Simulation summary

Q: What does r²SCAN give for the (113) surface of Fe$_{5}$Ni$_{7}$ (P4/mmm) (remark: on (113), next to Fe and Ni)?
A: The energy of H2's fragments side by side in r2SCAN is -1.30 eV.